Computed values

1. Ti (P63/mmc), Hf on Ti's site at the I2 stacking fault on (0001): r²SCAN shortest interatomic distance from Hf at the site adjacent to the fault plane (closest site) 2.932 Å, nearest-neighbor distance of Hf far from the fault 2.922 Å, relaxation volume at a bulk-like site far from the fault plane 5.1 Å³